Calculated properties

DLPNO-CCSD(T)/CBS//B3LYP-D4 plus ωB97M-V/SMD solvation run on Ge–H bond scission by OH⁻(aq) in the SiGe model cluster Ge(SiH3)F2–H, plus 3 explicit H2O, etchant conc. 1 M, proceeding associatively (remark: this method missed its lab check; no saddle was found, so a constrained structure stands in for it) finished: relative Gibbs energy of TS1 (Ge-O bond forming and H transfer, 25 °C, separated reactants taken as zero) = 35.5 kJ mol⁻¹, Gibbs free energy change ΔG on going from the separated reactants to the second TS (Ge–H scission) at 25 °C = 90.0 kJ mol⁻¹
rev-vdW-DF2//r2SCAN+rVV10 run on pristine Ru(0001), reaction [C4H11O3P]* + Ru(dmbd)(CO)3 → [C4H11O3P]Ru(dmbd)(CO)2* + CO (Ru(dmbd)(CO)3 = tricarbonyl(2,3-dimethylbutadiene)ruthenium) at a full inhibitor layer of butylphosphonic acid (bound by BuPO3H2 → PC4H10O3* + ½ H2; 5.7 per nm²), less one molecule per cell,, surface cell area 1.57 nm² (remark: not checked against measurements; a spectator ligand has slipped on or left its metal; the reference layer relaxed to a lower form) finished: adsorbed-product state energy with respect to the isolated reactants = 2.59 eV, ΔE, separated reactants → separated products = 2.53 eV
ωB97M(2)//ωB97M-V run on gas-phase reaction SeH(CF3) → Se + CHF3 (remark: not checked against measurements; the products need a change of spin) finished: enthalpy of activation at 298 K (one step) = 263.0 kJ mol⁻¹
LC-ωPBE-D3(BJ)/SMD//B3LYP-D4 run on the aqueous cleavage of the Si-O bond of Si(OH)3-OSiH3 (a cluster model of SiO2) by H2F3⁻, 3 further explicit waters, etchant at 1 mol/L, associative path (remark: this method missed its lab check; in ωB97M-V/SMD it lies below a neighboring minimum, so is no barrier from that side) finished: Gibbs free energy of the fourth transition state (Si-O bond cleavage) relative to the separated reactants at 25 °C = 47.1 kJ mol⁻¹
transition-state theory on r2SCAN+rVV10 (no better than guessing on published processes) run on bare (001)-oriented C54 TiSi2 compared to amorphous SiO2 having 4.1 OH sites per square nanometer, initial uptake of HfCl4 after the inhibitor butanal (100 Pa; a layer with a one-molecule gap in each cell wherever it stays), precursor partial pressure 10 Pa (remark: this method missed its lab check on sticking probabilities; first steps on ideal surfaces, not a film's selectivity; one patch of a glass that a learned potential made; the slab has a lower form; this approach missed its lab check on selectivity; uptake on TiSi2(001) is rough) finished: decimal log of the ratio of uptake rates on TiSi2(001) and on SiO2 at 150 °C = 0.0, decimal log of the ratio of uptake rates on TiSi2(001) and on SiO2 at 250 °C = 0.0
PBE0-D3(BJ) run on gaseous AgCl(PEt3) finished: interatomic distance between the central silver atom and the chlorine atom of the ligand = 2.291 Å, interatomic distance between the central silver atom and the phosphorus atom of the ligand = 2.324 Å, partial charge on the central Ag from IAO population analysis = 0.43 e, net atomic charge of the central silver atom by Bader partitioning = 0.30 e
ωB97X-D3(BJ) run on gaseous InH2(OiPr)⁻, doublet, anion of: dihydrido(isopropoxo)indium finished: vibrational zero-point energy = 2.925 eV
ωB97X-D3(BJ) run on gaseous NbO(NH2), name: amidooxoniobium finished: Hirshfeld charge of the niobium atom = 0.60 e, Hirshfeld charge of the oxygen atom = -0.43 e, net charge on the amido ligand from Hirshfeld population analysis = -0.17 e, Hirshfeld ρs(Nb) = 1.95, Hirshfeld ρs(O) = 0.01, Hirshfeld Nα − Nβ for the amido ligand = 0.05
r2SCAN + one-dimensional multiphonon theory with HSE06 coupling run on sinoite (Si2N2O), interstitial hydrogen, N↑ − N↓ equivalent to 1 μB at q = 0 and 0 μB at q = -1 (remark: one charge is never the lowest (negative U); one vibration describes it poorly; from an extrapolated curve; other routes probably dominate; near or past the s-wave limit, so it only shows fast capture; such values missed their lab check badly, and real capture can be far faster) finished: hole capture cross section by direct multiphonon emission at 300 K for the defect in charge state -1 = 1e-13 cm²
RPBE//rev-vdW-DF2 run on reaction Ta(CH3O)* + H* → Ta* + CH3OH* on Al-terminated Al3Ta(110) (remark: this method puts whole depositions too far uphill) finished: reaction energy with each species adsorbed separately = 1.54 eV
HSE06 on r2SCAN geometries run on low-density a-InGaZnO4 (ρ = 5.24 g/cm³), Ga atom (with a share of the trapped electrons; neighbours O at 1.85, 1.91 and 1.93 Å; nearest metal In at 2.60 Å; 2.54 Å from the defect) at interstitial H (charge -1; as a hydroxyl; nearest metals Ga at 2.5 Å, In at 2.6 Å, In at 2.8 Å, In at 2.8 Å and In at 3.1 Å) (remark: such values missed their lab check; a learned potential made the glass; metals trap two of the electrons, and in HSE06 such forms are almost never as stable as charge +1) finished: nuclear quadrupole coupling constant C_Q of ⁷¹Ga = -27.8 MHz, electric-field-gradient (EFG) asymmetry η = 0.47
r2SCAN + defect scattering theory run on Al2Ca in Fd-3m, interstitial chlorine (remark: not checked against measurements) finished: dilute-limit defect resistivity per at.% = 15.4 μΩ cm per at.%
HSE06-D3(BJ)//r2SCAN+rVV10 run on amorphous Al2O3 film surface with an areal OH density of 7.2/nm², reaction OH* + HCOOH → O2CH* + H2O, surface cell area 1.11 nm² (remark: r2SCAN+rVV10 missed its lab check on barriers; one patch of a glass that a learned potential made; the slab has a lower form) finished: ETS − E(separated reactants) = -1.07 eV, largest barrier from any local minimum along the path = 0.28 eV
RPBE//r2SCAN+rVV10 run on Mo(110) with an adatom, reaction Mo* + 2 Hacac(g) → Mo(acac)2(g) + H2(g) at the added Mo atom (originally bonded to 4 Mo), 1.75 nm² supercell (remark: not checked against measurements) finished: overall reaction energy per atom removed = 0.84 eV
harmonic transition-state theory on RPBE//rev-vdW-DF2 run on the reaction CH3CHCH2* → CH3CHCH* + H* on Cu(111) finished: log10 of the reverse reaction rate per site in s⁻¹ at unit coverages and 300 °C = 7.0, log10 of the probability of reaction per surface impingement from the gas at 300 °C = -17.9
r2SCAN-D4/SMD//B3LYP-D4 run on the aqueous cleavage of the W-O bond of WO2(OH)-OWO2OH (a cluster model of WO3) by HF with H3O⁺, 3 further explicit waters, etchant at 1 mol/L, its parts already together, an alternative to the lowest path found, a path on which the metal first binds the new group (remark: this method missed its lab check; the metal has fewer neighbors than in many solids, so may react far more easily than its film; the metal may hold too few waters; ωB97M-V's barriers on metals are below measured ones; forms with a further bridge, which can be much lower, were left out) finished: Gibbs energy of activation at 25 °C taken as the largest increase from the reactants or any preceding minimum = 52.8 kJ mol⁻¹
HSE06 hybrid DFT run on isolated nickel adatom on an unsupported 2H-MoSe2 monolayer (remark: such values missed their lab check) finished: trap level Et − Ev (+/0) = 0.79 eV, trap depth Ec − Et (+/0) = 1.18 eV, ε(+1/0) vs. vacuum = -4.93 eV
HSE06-D3(BJ)//r2SCAN+rVV10 run on clean Ga-adatom GaN(000-1)-(2×2) surface, reaction H2(g) → H* + H* (dissociative adsorption; H goes to the N rest atom and H to the Ga adatom) at an adatom and the nearest rest atom (bare Ga and bare N), 1.05 nm² supercell (remark: r2SCAN+rVV10 missed its lab check on barriers) finished: forward reaction barrier from the adsorbed state = 0.31 eV, saddle-point energy relative to the separated reactants = 0.17 eV, reverse activation barrier Ea(rev) = 3.24 eV
transition-state theory on rev-vdW-DF2//r2SCAN+rVV10 run on NH2/NH-terminated amorphous Si3N4 (4.3 NH2/nm², 4.3 NH/nm²), reaction N-H* + WOCl4 → N-WCl4(OH)*, 1.16 nm² supercell, gas pressure 10 Pa (remark: this method missed its lab check on sticking probabilities; includes a surface proton's move; its edge-sharing tetrahedra may be unusually reactive; one patch of a glass that a learned potential made; other bonds change too; the product can fall back, so it assumes a further step that takes 1 s; the slab has a lower form) finished: log10 of the net turnover frequency in s⁻¹ at 150 °C, neglecting competing reactions = -4.7, log10 of the net turnover frequency in s⁻¹ at 250 °C, neglecting competing reactions = -3.8, log10 of the net turnover frequency in s⁻¹ at 350 °C, neglecting competing reactions = -3.9, log10 of the net turnover frequency in s⁻¹ at 450 °C, neglecting competing reactions = -5.3
TASK on r2SCAN geometries run on Si3Ge (P-4m2) with C on 0.694% of the Si sites (2.5×10²⁰ cm⁻³), ordered alloy, periodic array of neutral dopants, site beside 4 Si, at the undoped r2SCAN lattice, site symmetry -42m, no spin-orbit coupling (remark: not checked against measurements; another form is close in energy, and other methods may prefer it) finished: no. of free carriers per dopant (host conduction or valence band) = 0.00
harmonic transition-state theory on RPBE//rev-vdW-DF2 run on cyclo[CCH2CH2CH(O)CHCH2CH2CH](ads) + O(ads) → cyclo[CCH(O)CH2CH2CCHCH2CH2](ads) + OH(ads) on Rh(211) finished: log10 of the forward rate constant in site⁻¹ s⁻¹ at 200 °C and unit coverages = -6.3, log10 of the forward rate constant in site⁻¹ s⁻¹ at 300 °C and unit coverages = -2.9, log10 of the forward rate constant in site⁻¹ s⁻¹ at 400 °C and unit coverages = -0.5, log10 of the reverse reaction rate per site in s⁻¹ at unit coverages and 300 °C = -1.3
r2SCAN meta-GGA run on GaSb in F-43m, brittle cleavage parallel to the (110) crystallographic plane, both surfaces Ga–Sb terminated, initial interplanar distance 2.17 Å at the cleavage plane finished: cohesive stress at a rigid separation of 1.05 Å = 11.0 GPa, cohesive stress at a rigid separation of 1.4 Å = 8.18 GPa, cohesive stress at a rigid separation of 1.9 Å = 4.24 GPa, cohesive stress at a rigid separation of 2.6 Å = 1.43 GPa, cohesive stress at a rigid separation of 3.6 Å = 0.18 GPa
r2SCAN meta-GGA run on O-site N dopant in amorphous InGaZnO (In/Ga/Zn = 5/1/3), defect with q = 0, N coordination: 2 × Zn (1.93, 2.02 Å) + 1 × In (2.27 Å) (remark: a learned potential made the glass) finished: Bader charge of that N = -1.19 e
r2SCAN+rVV10 run on adsorption structure of GeCl4 on unterminated cubic TaN(100), distorted, associative (non-dissociative) adsorption at 0.65 nm⁻² (remark: partly dissociated, with a bond stretched by over 18%; the thin slab distorts; the surface is metastable, as it has a lower form; at best metastable, as a reacted form is lower in r2SCAN+rVV10) finished: Bader charge on the adsorbate (net, positive for electron loss) = -1.44 e, change in work function on adsorption (ΔΦ) = 0.85 eV